Computed values

* beta-Si3N4 in #176, point defect Si(i) (q = 0), 28-atom cell, N-rich: DFT (PBEsol) (remark: doubtful: it includes the strain energy of another functional's geometry) E_form 8.88 eV
* WTi7N8 in P-3m1, neutral O interstitial, 32-atom cell, from the pure elements: DFT (PBEsol) E_form 1.35 eV